[HSE] VSi2C3 in Cmc21: largest spin moment on one atom = 1.138 μB